β-Si₃N₄(0001) with 6.0 × 10¹⁴ cm⁻² OH and 6.0 × 10¹⁴ cm⁻² NH, reaction O-[C4H12NSi]* + Hf(NMe2)4 → O-Hf(NMe2)3* + [C4H12NSi]NMe2 (Hf(NMe2)4 = tetrakis(dimethylamido)hafnium) at a full inhibitor layer of bis(dimethylamino)dimethylsilane (bound by SiMe2(NMe2)2 + H* → SiC4H12N* + C2H7N; 2.0 per nm²), less one molecule per cell,, A = 1.50 nm², P = 10 Pa by transition-state theory on HSE06-D3(BJ)//r²SCAN+rVV10 (remark: not checked against measurements; a structure isn't fully relaxed; an upper limit; from a constrained structure, not a true saddle; the final products' energy is unknown; the slab has a lower form; the true top may be higher; with estimated vibrations) => base-10 logarithm of the per-site net rate in s⁻¹ at 150 °C, assuming no competing reactions -14.0, base-10 logarithm of the per-site net rate in s⁻¹ at 250 °C, assuming no competing reactions -12.1, base-10 logarithm of the per-site net rate in s⁻¹ at 350 °C, assuming no competing reactions -10.8
a-SiO₂ with 4.1 F/nm², reaction F* + SiMe3(NMe2) → NMe2* + SiMe3F (SiMe3(NMe2) = (dimethylamino)trimethylsilane), A = 1.45 nm², P = 10 Pa by transition-state theory on ωB97M-V//r²SCAN+rVV10 (remark: r2SCAN+rVV10 missed its lab check on sticking probabilities; one patch of a glass that a learned potential made; the slab has a lower form; with estimated vibrations) => base-10 logarithm of the per-site net rate in s⁻¹ at 150 °C, assuming no competing reactions -9.3, base-10 logarithm of the per-site net rate in s⁻¹ at 250 °C, assuming no competing reactions -8.2, base-10 logarithm of the per-site net rate in s⁻¹ at 350 °C, assuming no competing reactions -7.4, base-10 logarithm of the per-site net rate in s⁻¹ at 450 °C, assuming no competing reactions -6.8
bare Ru(0001), reaction Hf(NO3)4 → HfN4O12* (with its ring open) at a full inhibitor layer of butanethiol (bound by BuSH → C4H9S* + ½ H2; 5.7 per nm²), less one molecule per cell,, 1.57 nm² cell, gas at 10 Pa by transition-state theory on optB88-vdW//r²SCAN+rVV10 (remark: not checked against measurements; from a constrained structure, not a true saddle; the adsorbed precursor is ionized, so this holds only at about one per cell; the inhibitors move aside, over an unknown barrier; the top may be a constrained point on the way into the layer; with estimated vibrations) => base-10 logarithm of the per-site net rate in s⁻¹ at 150 °C, assuming no competing reactions 4.1, base-10 logarithm of the per-site net rate in s⁻¹ at 250 °C, assuming no competing reactions 4.0, base-10 logarithm of the per-site net rate in s⁻¹ at 350 °C, assuming no competing reactions 3.6
clean (110) surface of tungsten, reaction [C3H7O]* + Hf(NMe2)4 → NMe2* + [C3H7O]Hf(NMe2)3 (Hf(NMe2)4 = tetrakis(dimethylamido)hafnium) at a full inhibitor layer of isopropanol (bound by iPrOH → C3H7O* + ½ H2; 4.0 per nm²), A = 1.48 nm², P = 10 Pa by transition-state theory on optB88-vdW//r²SCAN+rVV10 (remark: not checked against measurements; a structure isn't fully relaxed; from a constrained structure, not a true saddle; includes a rearrangement of the surface; the final products' energy is unknown; the top may be a constrained point on the way into the layer; with estimated vibrations) => base-10 logarithm of the per-site net rate in s⁻¹ at 150 °C, assuming no competing reactions -24.9, base-10 logarithm of the per-site net rate in s⁻¹ at 250 °C, assuming no competing reactions -21.4, base-10 logarithm of the per-site net rate in s⁻¹ at 350 °C, assuming no competing reactions -19.1
a-HfO₂ (6.7 OH/nm²), reaction O-H* + Hf(NMe2)4 → O-Hf(NMe2)3* + HNMe2 (Hf(NMe2)4 = tetrakis(dimethylamido)hafnium) at a full inhibitor layer of hexamethyldisilazane (bound by SiMe3(NHSiMe3) + H* → SiC3H9* + SiC3H11N; 2.5 per nm²), A = 1.19 nm², P = 10 Pa by transition-state theory on r²SCAN+rVV10 (remark: not checked against measurements; a surface atom is drawn up, over an unknown barrier; one patch of a glass that a learned potential made; the top may be a constrained point on the way into the layer; with estimated vibrations) => base-10 logarithm of the per-site net rate in s⁻¹ at 150 °C, assuming no competing reactions -14.3, base-10 logarithm of the per-site net rate in s⁻¹ at 250 °C, assuming no competing reactions -12.6, base-10 logarithm of the per-site net rate in s⁻¹ at 350 °C, assuming no competing reactions -11.4